Computed values

| formula | space group | system | method | remark | log₁₀ cv for 50% Cl trapping at 100 °C (cv in vacancies per host atom) | log₁₀ cv for 50% Cl trapping at 400 °C (cv in vacancies per host atom) | log₁₀ cv for 50% Cl trapping at 800 °C (cv in vacancies per host atom) |
|---|---|---|---|---|---|---|---|
| IrSi | #62 | Cl at a vacancy trap on the Ir sublattice | RPBE on rescaled r2SCAN geometries | not checked against measurements; the small cell strains the interstitial, raising its energy | -43.4 | -24.0 | -15.1 |